Calculated properties

Mg4Zn4S5Se3 (space group R3m, no. 160), -3% equibiaxial strain in (0001), other strain components zero
functional: PBEsol
reciprocal of the direction-averaged inverse hole effective mass: 0.503 m₀
strain energy: 19.38 meV per atom
avg. in-plane stress (+ = tension): -4.853 GPa

ZnTe (space group F-43m)
functional: r2SCAN
B0: 50 GPa
measured: bulk modulus = 50.9 GPa

orthorhombic La2TiO5, +2.4% [100] uniaxial strain
functional: PET-OMat-S+D3(BJ) (machine-learned potential)
strain energy: 3.069 meV per atom
uniaxial stress σ (positive in tension): 2.708 GPa

Ga4TeSe2S (space group P3m1, no. 156)
functional: LDA
enthalpy of formation: -0.50 eV/atom